First-principles data

3C-carborundum (F4̄3m), gold substitutional on carbon (Au_C)
functional: r2SCAN
d_NN(Au–Si) at q = +2: 2.27 Å
Au off-site displacement, q = +2: 0.13 Å
d_NN(Au–Si) at q = +1: 2.28 Å
Au off-site displacement, q = +1: 0.27 Å

fluorinated monoclinic HfO2(001), with 7.6 bridging F per nm², after adsorbing 0.9 HF per nm², 1.05 nm² cell
functional: r2SCAN+rVV10
remark: the starting surface has a lower form
mean net atomic charge (Bader) before modification, surface O that gains 1 added H neighbors: -1.22 e
Q_Bader (mean, after modification) of surface O bonded to 1 added H: -1.27 e
initial mean bond distance to back-bonded Hf neighbours, intact bonds, for surface O that takes up 1 added H: 1.942 Å
avg. O-Hf back bond length, modified surface, intact bonds, surface O with 1 added H: 2.101 Å

HfCoP (Pnma), DFT-r2SCAN optimised structure, b_0 < a_0 < c_0
functional: r2SCAN+SOC + Boltzmann transport with a constant relaxation time
remark: the same calculation in r2SCAN missed its lab check on Hall coefficients for a constant mean free path; its Fermi surface is small, so slight doping could change this greatly
weak-field ordinary Hall coefficient at 295 K with the magnetic field along the a axis: -223 ×10⁻¹⁰ m³/C
low-field Hall coefficient R_0 for H ∥ b at T = 295 K: 18.1 ×10⁻¹⁰ m³/C
ordinary part of the weak-field Hall coefficient at 295 K for H//c (R_H < 0 if electron-like): 141 ×10⁻¹⁰ m³/C
orientation-averaged normal Hall coefficient at 295 K (low field, negative for n-type conduction): -21.3 ×10⁻¹⁰ m³/C

Al(CH₃)₂F* → Al(CH₃)₂* + F* on the Al-terminated RuAl(100) surface
functional: harmonic transition-state theory on RPBE//rev-vdW-DF2
log10 of the rate constant of the forward reaction in s⁻¹ at 200 °C: 4.0
log10 of the rate constant of the forward reaction in s⁻¹ at 300 °C: 5.6
log10 of the rate constant of the forward reaction in s⁻¹ at 400 °C: 6.8
log10(k_rev/s⁻¹) at 300 °C, per site at unit coverages: 10.0
log10 of the reaction probability per incident gas molecule at 300 °C: -3.9

short-circuited SrNbO₃(001)/wurtzite AlN(0001)/SrNbO₃(001) capacitor with SrO-terminated electrodes, 8-cation-plane slab, perovskite SrNbO₃ (cubic phase) strained in plane to fit the ferroelectric, abrupt interfaces, no domain walls
functional: HSE06 band edges on the r2SCAN+rVV10 line-up
remark: this method missed its lab check; the electrode is strained by up to 5.7%; an electrode reconstructed; sensitive to spin
φ_Bn at the interface where P points from the electrode into the film: 3.98 eV
n-type Schottky barrier with polarisation pointing towards the interface: 0.83 eV
hole injection barrier at the electrode from which the polarization points away: 1.59 eV
Schottky barrier for holes Φ_Bp (P toward the contact): 4.73 eV

aqueous cleavage of the Si-H bond of Si-H on the dimer of a nine-atom cage cut from Si(100) and capped with H (a cluster model of silicon) by HF2⁻, microsolvated by 3 extra waters, 1 mol/L etchant, associative route
functional: ωB97M-V/C-PCM//B3LYP-D4
remark: this method missed its lab check; the change with temperature is unreliable
log₁₀(k_TST/s⁻¹) per bond (80 °C, [etchant] = 1 M): -5.9

w-AlN:Y with Y at 16.7% of cation sites, single-domain (0001) epitaxial film, 0% biaxial strain, alloy modeled by one Al₄₀Y₈N₄₈ SQS
functional: r2SCAN+rVV10
clamped-ion e33: -0.50 C/m²
relaxed-ion minus clamped-ion piezoelectric constant e33: 2.29 C/m²
clamped-ion C33: 408 GPa

(CH3)3SiCl* on an otherwise adsorbate-free Ti(0001) facet, coverage 0.84 per nm², reacted: split into SiC3H7 (on Ti), 2 × H (on Ti) and Cl (on Ti), 1 Si-Cl and 2 C-H bonds opened
functional: r2SCAN+rVV10
remark: this method missed its lab check; the slab's magnetism is unchecked; the slab's magnetism is probably much exaggerated; other products may be lower
reactive adsorption energy E_ads vs. gas-phase adsorbate (more negative = stronger binding): -5.31 eV

isolated neutral B–Cs atom pair, lowest state found, E(AB) − E(A) − E(B)
functional: scalar-relativistic MP2
remark: not checked against measurements; the basis may hold a barely bound electron too tightly
potential energy of interaction with the atoms 0.15 Å apart: 9035.4 eV
potential energy of interaction with the atoms 0.45 Å apart: 821.8 eV

dissociative attachment process e + NI₂ → I⁻ + NI in the gas phase
functional: r2SCAN-D4//ωB97X-D3(BJ)
remark: not checked against measurements
thermochemical threshold at 0 K: -1.72 eV

the reaction Ru(C2H5)* → Ru(C2H4)* + H* on Ru(0001)
functional: rev-vdW-DF2
remark: this method missed its lab check; the barrier may be too low, as DFT didn't follow the whole path
barrier height from the adsorbed reactant to the transition state: 0.15 eV

rutile-structured TiO₂ with Ti-site co-substitution of 1 Be and 2 Ta per 8-f.u. supercell, lowest-energy configuration found, relaxed to zero stress, space group Cm
functional: PBEsol
remark: not checked against measurements; the rutile cell is partly reconstructed
lowest non-acoustic phonon frequency at the gamma point (24-atom cell, LO-TO splitting omitted): 48 cm-1
Gamma-point frequency of the top optical branch (24-atom cell, nonanalytic term omitted): 883 cm-1

antiparallel BL HfSe₂ in the AbC AcB → AbC BaC sliding transition, stacking listed bottom to top, anions in uppercase
functional: LDA
remark: not checked against measurements
a (fixed at the monolayer value): 3.674 Å
change in the electrostatic potential discontinuity, top-side minus bottom-side vacuum: -221.7 mV
2D ferroelectric polarization (half the magnitude of the out-of-plane dipole change per area on switching): 0.981 pC/m
E_barrier for interlayer sliding: 12.25 meV per unit cell
interlayer slip barrier per unit interface area: 1.048 meV/Å^2
ideal interlayer shear strength: 251 MPa

titanium mononitride (TiN) (Fm3̄m), lithium in an interstitial position (Liᵢ)
functional: optB86b-vdW on r2SCAN geometries
remark: not checked against measurements
impurity formation energy of Li with μ_Li = E_bulk(Li): 4.01 eV

Si-N bond-breaking reaction in wet etching of silicon nitride by aqueous H₃PO₄ plus H₃O⁺ (cluster model Si(NHSiH₃)₂F-NHSiH₃), 1 M pre-complexed etchant, +3 explicit H2O, associative route, alternative to the lowest route found
functional: LC-ωPBE-D3(BJ)/SMD//B3LYP-D4
remark: this method missed its lab check; ωB97M-V's Si-N barriers are far below those from measured etch rates
Gibbs energy of activation at 25 °C taken as the largest increase from the reactants or any preceding minimum: 37.0 kJ/mol

diamond-cubic germanium (Fd3̄m), titanium in an interstitial position (Tiᵢ), μ_tot(q = +2) = 2 μB, μ_tot(q = +1) = 3 μB
functional: DD-r2SCAN
remark: such values missed their lab check
structural relaxation energy of the q = +2 state from the atomic positions of the q = +1 state: 0.06 eV
Huang–Rhys factor in charge state +2, starting from the geometry of charge state +1: 3.9
ħω_eff, charge state q = +2, along the +2/+1 configuration coordinate: 14 meV
structural relaxation energy of the q = +1 state from the atomic positions of the q = +2 state: 0.06 eV
Huang–Rhys factor in charge state +1, starting from the geometry of charge state +2: 3.9
ħω_eff, charge state q = +1, along the +2/+1 configuration coordinate: 15 meV

lanthanum and gallium co-doped monoclinic Hf₀.₅Zr₀.₅O₂ (P21/c) on 6.25% and 6.25% of cation sites respectively, with 3.12% of O sites vacant for charge compensation, 0 GPa, Hf₁₄Zr₁₄La₂Ga₂O₆₂ quasirandom supercell, single configuration
functional: HSE06 on r2SCAN+rVV10 geometries
remark: not checked against measurements
highest occupied state relative to that of the ferroelectric Pca2_1 phase (anion alignment): -0.03 eV
conduction band minimum relative to that of the polar Pca21 phase (aligned at the anions): 0.39 eV

isolated Mo(ads) on biaxially strained Cu(100) (ε = −1.5%, compressive)
functional: r2SCAN+rVV10
distance to the closest Cu atom at the energetically most favorable site: 2.60 Å
adatom z coordinate at its ground-state site, with the clean surface's topmost atom at z = 0: 1.93 Å
Bader charge at the preferred adsorption site: 0.37 e
absolute Hirshfeld spin moment of the adatom at its most stable site: 4.05 Bohr magnetons

Mo(110) surface reaction step MoF₅(s) + SiH₃(s) → MoF₄(s) + SiH₃F(s), with (s) denoting an adsorbed surface species
functional: rev-vdW-DF2
remark: this method missed its lab check; the path may rise further; only an estimate, as no saddle converged
barrier height from the separately adsorbed reactants: 0.36 eV

the gas-phase protolysis Ir(Me-amd)(CO)2 + N2H4 → Ir(NH2NH)(CO)2 + HMe-amd, HMe-amd: N,N'-dimethylacetamidine, Me-amd: N,N'-dimethylacetamidinate
functional: transition-state theory with Eckart tunneling on ωB97M-V//ωB97X-D3(BJ)
remark: this method missed its lab check on rates; overstated, as the saddle lies below the reactants
log10 of the per-collision reaction probability at 100 °C in the high-pressure limit: -7.6
log10 of the per-collision reaction probability at 200 °C in the high-pressure limit: -5.8
log10 of the per-collision reaction probability at 300 °C in the high-pressure limit: -5.1
log10 of the per-collision reaction probability at 400 °C in the high-pressure limit: -5.1

Ba-doped polar orthorhombic ZrO₂ (Pca2₁) with Ba on 3.12% of cation sites and charge-compensating vacancies on 1.56% of O sites, (001)-oriented film at -2% biaxial strain, single Zr₃₁BaO₆₃ special quasirandom structure
functional: r2SCAN+rVV10
V per cation: 33.30 Å3
average polar anion displacement relative to the fluorite structure: 0.311 Å
average biaxial film stress σ_f (compressive negative): -9.0 GPa

iodine transfer to the surface (SiH₂I₂* → SiH₂I* + I*) on Si-terminated CoSi₂(111) with an initial Si adatom density of 16.1 nm⁻², simulation cell of 1.12 nm² in the surface plane
functional: harmonic transition-state theory on RPBE//rev-vdW-DF2
log10(k_rev/s⁻¹) at 300 °C, per site at unit coverages: -0.5
log10 of the reaction probability per incident gas molecule at 300 °C: -11.5

amorphous TiO2 with 4.1 OH per nm², reaction C6H11* + H2 → C6H12 + H* at a full inhibitor layer of 3-hexyne (bound by hexyne + H* → C6H11*; 2.7 per nm²), 1.46 nm² cell, gas at 10 Pa
functional: transition-state theory on HSE06-D3(BJ)//r2SCAN+rVV10
remark: r2SCAN+rVV10 missed its lab check on layers' densities and losses; one patch of a glass that a learned potential made; with estimated vibrations
common logarithm of the forward reaction rate coefficient (per second, from the adsorbed state) at 250 °C: -20.6

otherwise clean Si0.5Ge0.5(001)-2×1, strained to the lattice of Si (−2.0%), reaction Cl* + H* → HCl(g) (recombinative desorption) at neighbouring atoms of two dimers in one row (Si-Cl and Si-H), 2.36 nm² cell
functional: HSE06-D3(BJ)//r2SCAN+rVV10
remark: r2SCAN+rVV10 missed its lab check on barriers; one random arrangement of the alloy; the saddle may be that of another motion
forward reaction barrier, E_a,fwd: 2.20 eV
activation energy of the reverse reaction starting from the adsorbed products: 0.08 eV
ΔE‡_overall, largest rise from any state to a subsequent one, desorption step included: 2.56 eV

corundum (aluminium oxide), vanadium substitutional on aluminum, Δμ_i = 0 for all elements, relative to the elemental phases
functional: r2SCAN with HSE06 band edges
remark: not checked against measurements
formation energy (E_F = E_g/2): 2.15 eV
lowest-formation-energy charge state at midgap: 0.00 e

SiH₃F* dissociation to SiH₂F* + H* on Si-terminated PtSi(011) (cell axes ordered b < a < c)
functional: RPBE//rev-vdW-DF2
remark: not checked against measurements
reaction energy with each species adsorbed separately: -1.29 eV

OSG (SiCOH) with two methyl groups per three Si atoms (modeled as Si₂₇C₁₈O₄₅H₅₄), reaction Si-CH3 + H2O → Si-OH + CH4 of one molecule with one Si-CH3 bond, lowest among the bonds of this kind examined
functional: r2SCAN on r2SCAN+rVV10 geometries
remark: barely checked against measurements; the glass is a bond-switching model; probably about 0.2 eV too low, to judge by coupled cluster on molecules
transition-state energy relative to the gas-phase molecule and pristine glass: 1.73 eV

bare W(110), HfCl4 adsorbed on a full inhibitor layer of butanethiol (bound by BuSH → C4H9* + S* + ½ H2; 2.7 per nm²), less one molecule per cell,, 1.48 nm² cell
functional: transition-state theory on optB88-vdW//r2SCAN+rVV10
remark: not checked against measurements; with estimated vibrations
Arrhenius activation energy for molecular desorption (250 °C): 1.87 eV
log10(k_des/s⁻¹) for molecular desorption at 150 °C: -4.0
log10(k_des/s⁻¹) for molecular desorption at 250 °C: 0.3
log10(k_des/s⁻¹) for molecular desorption at 350 °C: 3.2

amorphous-phase Ga₂O₃, Ga atom (bonded to 6 O; 3.82 Å from the defect) at an O vacancy holding one H (charge +1; as H on metal; the missing O was bonded to 4 Ga; nearest metals Ga at 1.8 Å, Ga at 2.1 Å, Ga at 2.2 Å, Ga at 2.3 Å and Ga at 3.4 Å)
functional: LAK on r2SCAN geometries
remark: such values missed their lab check; a learned potential made the glass
⁷¹Ga QCC (C_Q): -12.5 MHz

transition state of the gas-phase reaction MoCp2 + SiH3OH → MoH(OSiH3)Cp2, triplet path; second reactant: a molecular model of a lone silanol, in its smallest model; surface modeled: silica
functional: ωB97X-D3(BJ)
H-O distance (breaking bond): 1.61 Å
bond order (Mayer) of the H–O bond undergoing cleavage: 0.12
length of the forming Mo–H bond: 1.69 Å
Mayer bond order of the forming Mo-H bond: 0.68
length of the forming Mo–O bond: 2.68 Å
Mayer bond order of the forming Mo-O bond: 0.25

amorphous ternary oxide containing indium and gallium in a mole ratio of 1 to 1, In atom (bonded to 6 O; to 5 O without the defect; 3.09 Å from the defect) at an O vacancy (charge +2; the missing O was bonded to 1 In and 2 Ga; nearest metals Ga at 2.3 Å, Ga at 2.3 Å, Ga at 2.6 Å, Ga at 2.8 Å and In at 3.1 Å)
functional: r2SCAN
remark: not checked against measurements; a learned potential made the glass; without the cell's charged background, about 0.2 eV higher per unit of positive charge; with the core hole its sign may differ
ΔE_B(In 1s, initial state) with respect to the pristine-film In average: 0.46 eV
initial-state chemical shift of the In 1s XPS binding energy from the same atom's defect-free value: 0.18 eV

LuTl₃ (Pm3̄m), at the r2SCAN equilibrium geometry
functional: r2SCAN
Sharvin conductance per unit area through the (001) plane: 0.690 ×10¹⁵ S/m²
Sharvin conductance per unit area through the (110) plane: 0.704 ×10¹⁵ S/m²
Sharvin conductance per unit area through the (111) plane: 0.687 ×10¹⁵ S/m²